Computed values

Calculations on C6H4FNO2 in P1, #1 (under 2 GPa) with rVV10 (remark: doubtful) yield a hole conductivity effective mass (directional harmonic mean) of 2.409 m_e.
Calculations on delafossite AgInO2 with SCAN+rVV10 yield a hole conductivity effective mass (directional harmonic mean) of 1.261 m_e.
With LMBJ, we obtain for Na2SeS in P6_3mc, #186 (+1.6% equibiaxial strain in (10-10), other strain components zero) a hole conductivity effective mass (directional harmonic mean) of 1.536 m_e.
With HSE06+D3(BJ), we obtain for C5H10N2O5 in C2/c, #15 (under 0.5 GPa) (remark: doubtful) a hole conductivity effective mass (directional harmonic mean) of 8.431 m_e.
Calculations on Ga2InTeSe2 in P3m1, #156 with r²SCAN+D3(BJ) yield a hole conductivity effective mass (directional harmonic mean) of 0.216 m_e.
Calculations on PbBa2O2S2 in P2_1/m, #11 (at the lattice parameters of Ba2GeO2S2) with r²SCAN yield a hole conductivity effective mass (directional harmonic mean) of 0.923 m_e.
Calculations on the barium zinc sulfide Ba2ZnS3 in Pnma, #62 (under biaxial strain of -0.8% in the (001) plane) with GGA-PBEsol yield a hole conductivity effective mass (directional harmonic mean) of 0.680 m_e, an elastic strain energy of 0.883 meV per atom and a mean biaxial stress (tension positive) of -0.696 GPa.
Calculations on the lanthanum scandium aluminum oxide La2ScAlO6 in C2/m, #12 with vdW-DF2 yield a hole conductivity effective mass (directional harmonic mean) of 1.554 m_e.
Calculations on Al3InP3Sb in Pmm2, #25 (-1% uniaxial deformation along [001]) with GGA-PBEsol yield a hole conductivity effective mass (directional harmonic mean) of 0.255 m_e, an elastic strain energy of 0.481 meV per atom and a uniaxial normal stress (compression negative) of -0.634 GPa.
With GGA-PBEsol, we obtain for Ba3NiO4 in R-3c (remark: doubtful) a hole conductivity effective mass (directional harmonic mean) of 3.995 m_e.
Calculations on orthorhombic-I ZrO2 (under biaxial strain of +0.8% in the (001) plane) with GGA-PBEsol yield a hole conductivity effective mass (directional harmonic mean) of 1.819 m_e, an elastic strain energy of 1.535 meV per atom and a mean biaxial stress (tension positive) of 3.013 GPa.
Calculations on Pb3MgTeS2Se in P1, #1 with GGA-PBEsol yield a hole conductivity effective mass (directional harmonic mean) of 0.230 m_e.
With HSE06, we obtain for the cesium sodium arsenide CsNa5As2 in Immm, #71 (remark: doubtful) a hole conductivity effective mass (directional harmonic mean) of 0.298 m_e.
With GGA-PBEsol, we obtain for Cd6Zn4SeSTe8 in P1, #1 a hole conductivity effective mass (directional harmonic mean) of 0.160 m_e.
With AM05, we obtain for the magnesium mercury zinc sulfide Mg2Hg3ZnS6 in P3m1, #156 (under 1 GPa) a hole conductivity effective mass (directional harmonic mean) of 0.341 m_e.
Calculations on MgZrCoIn in F-43m with r²SCAN+rVV10 yield a hole conductivity effective mass (directional harmonic mean) of 1.031 m_e.